First-principles data

According to HSE06, an isolated sheet of HfS3 (in-plane strain: +2.4%, biaxial) has an EA of 4.48 eV.
At the PBEsol level, an isolated sheet of ZnO shows an EA of 3.70 eV.
According to PBE0@PBE, an isolated sheet of Ge4Te3S (in-plane strain: +2.4%, biaxial) has an EA of 2.99 eV.
According to PBEsol, an isolated sheet of GaAl2In3Se4Te2 (+3% uniaxial strain along the shortest lattice vector, other dimensions fixed) has an EA of 4.24 eV.
According to r²SCAN, an isolated sheet of InBi2SbSe6 (remark: doubtful) has an EA of 4.73 eV.
According to PBEsol, a sheet of Tl2AlGaSe2Te2 (remark: doubtful) has an EA of 4.72 eV.
According to PBE+D3(BJ), an isolated sheet of Na2H6SnSe6 has an EA of 3.27 eV.
According to PBEsol, an isolated sheet of SnSe2 has an EA of 5.23 eV.
At the r²SCAN level, a sheet of AlCl3 (-1% biaxial strain in its plane) shows an EA of 1.88 eV.
At the LDA level, an isolated sheet of MgO shows an EA of 1.87 eV.
According to PBEsol, an isolated sheet of BiSbSe3 (in-plane strain: +1%, biaxial) has an EA of 5.16 eV.
At the PBE level, an isolated sheet of BN shows an EA of 1.18 eV.